Calculated properties

Hf2ZrW3N6 (space group #143) by LAK (remark: doubtful: it includes the strain energy of another functional's geometry) -> enthalpy of mixing ΔH_mix from the P-6 end members HfWN2 and ZrWN2 2.168 meV per atom